TiMg2GeO6 in R3, Mg_Ti^{0}, 40-atom simulation cell; r²SCAN; total spin magnetic moment of the cell 2 μ_B; max. atomic spin moment m_s 0.203 μ_B
Al2Ru in I4/mmm, Au_Ru, 1 out of 9; WC (remark: doubtful: the moment doesn't fit the electron count, so bands are partly filled on this k-mesh); total spin magnetic moment of the cell 0.567 μ_B; max. atomic spin moment m_s 0.093 μ_B
diamond cubic Si, O_Si, 1 out of 54; GGA-PBE (remark: doubtful); total spin magnetic moment of the cell 0.248 μ_B; max. atomic spin moment m_s 0.070 μ_B
ordered In0.4Al0.6As0.2Sb0.8 in Cm, Sb_Al^{0} (site 1 of 3), 30-atom simulation cell; PBEsol+D3 (remark: doubtful); total spin magnetic moment of the cell 0.179 μ_B; max. atomic spin moment m_s 0.031 μ_B
TaCrO4 in Cmmm, Ru_Ta, 1 out of 4; GGA-PBE (remark: doubtful); total spin magnetic moment of the cell 9 μ_B; max. atomic spin moment m_s 2.472 μ_B
ordered W0.5Mo0.5S1.5Se0.5 in P3m1, Fe_Mo, 1 out of 4; GGA-PBE; total spin magnetic moment of the cell 2.036 μ_B; max. atomic spin moment m_s 1.924 μ_B
ordered Hf0.25Zr0.75O2 in I-42m, F_O (next to 1 Hf and 1 Zr), 1 out of 16; r²SCAN (remark: doubtful: the moment doesn't fit the electron count, so bands are partly filled on this k-mesh); total spin magnetic moment of the cell 0.556 μ_B; max. atomic spin moment m_s 0.094 μ_B
ordered Al1.5Ga0.5O3 in R3, Sn_Al (site 3 of 3), 1 out of 12; GGA-PBEsol; total spin magnetic moment of the cell 0.926 μ_B; max. atomic spin moment m_s 0.312 μ_B